With DFT (PBEsol), we obtain for GaAs in No. 216 (pure shear stress on the (111) plane in the [11-2] direction) a Cauchy shear stress at 1.4% shear strain of 0.49 GPa, a Cauchy shear stress at 3.5% shear strain of 1.17 GPa, a Cauchy shear stress at 7% shear strain of 2.20 GPa, a Cauchy shear stress at 10.5% shear strain of 3.07 GPa, a Cauchy shear stress at 14% shear strain of 3.79 GPa and a Cauchy shear stress at 17.5% shear strain of 4.36 GPa. With ωB97X-D3(BJ), we obtain for the product adduct in the gas-phase ligand-exchange reaction of TaF5 with AlH(CH3)2 to give TaHF4 and Al(CH3)2F (spin multiplicity 1) a length of the Ta–F bond that is cleaved in the reaction of 2.09 Å, a Mayer bond order (MBO) of the Ta–F bond cleaved during the reaction of 0.49, a length of the Al–H bond that is cleaved in the reaction of 4.08 Å, a Mayer bond order (MBO) of the Al–H bond cleaved during the reaction of 0.00, a d(Ta–H) for the bond formed by the reaction of 1.75 Å and a Mayer bond index of the Ta-H bond that the reaction creates of 1.00. With ωB97M-V/SMD//B3LYP-D4, we obtain for the aqueous cleavage of the Si-N bond of Si(NH2)2F-N(SiH3)2 (a cluster model of silicon nitride) by H3PO4 (3 further explicit waters, etchant at 1 mol/L, associative path) (remark: this method missed its lab check; the change with temperature is unreliable; probably overstates the barrier, as another protonated group would leave first; ωB97M-V's Si-N barriers are far below those from measured etch rates) a largest free energy barrier at 80 °C measured from the reactants or any preceding minimum of 48.1 kJ/mol, a per-bond log10 TST rate (rate in s⁻¹) for 1 M etchant at T = 80 °C of 5.8, a largest free energy barrier at 160 °C measured from the reactants or any preceding minimum of 53.2 kJ/mol and a per-bond log10 TST rate (rate in s⁻¹) for 1 M etchant at T = 160 °C of 6.5. With DFT (PBEsol), we obtain for the band of the Ru-O stretch of O bonded to Mo and Ru (one mode per cell) at the reacting site after the step MoO2Cl2 → MoOCl2* + O* on Ru(0001) (clean) (in-plane cell area of 1.0 nm²) (remark: such values missed their lab check in r2SCAN+rVV10; the product may have lower forms) a harmonic wavenumber of 382 cm⁻¹.